Calculated properties

Task: estimate the r2SCAN result for La2ScHfAs4 in P2/m.
Answer: compression modulus 89 GPa